First-principles data

compound & symmetry & theory & result \\
\hline
ordered In$_4$BiAs$_{0.5}$P$_{1.5}$ & Pm & PET-MAD-S 1.6 (machine-learned potential) & arithmetic mean of the Voigt and Reuss shear moduli 15.77 GPa; polycrystalline Young's modulus (Hill) 42.83 GPa; isotropic Poisson ratio (VRH) 0.358; polycrystalline longitudinal sound velocity 3.176 km s⁻¹; speed of sound (shear waves, polycrystal) 1.494 km s⁻¹; θ$_D$ from the mean sound velocity 170.6 K \\
AlInTe$_3$ & R3m & PET-OMat-S+D3(BJ) (machine-learned potential) & arithmetic mean of the Voigt and Reuss shear moduli 12.36 GPa; polycrystalline Young's modulus (Hill) 32.84 GPa; C$_{11}$ 60.95 GPa; C$_{12}$ 32.01 GPa; C$_{13}$ 17.04 GPa; C$_{33}$ 42.95 GPa \\
ordered Hf$_2$CTe$_{0.5}$Se$_{0.5}$ & P$\bar{6}$m2 & SevenNet-l3i5 (machine-learned potential) & arithmetic mean of the Voigt and Reuss shear moduli 62.91 GPa; polycrystalline Young's modulus (Hill) 167.0 GPa; C$_{11}$ 250.3 GPa; C$_{12}$ 109.9 GPa; C$_{13}$ 122.0 GPa; C$_{33}$ 243.0 GPa \\
La$_2$Ru$_3$CoGa$_4$ & P$\bar{4}$m2 & PET-OMat-S (machine-learned potential) & arithmetic mean of the Voigt and Reuss shear moduli 26.76 GPa; polycrystalline Young's modulus (Hill) 73.62 GPa; C$_{11}$ 128.2 GPa; C$_{12}$ 86.39 GPa; C$_{13}$ 80.33 GPa; C$_{33}$ 135.8 GPa \\